First-principles data

- Br3Cd in C2: HSE06 computed bandgap 3.59 eV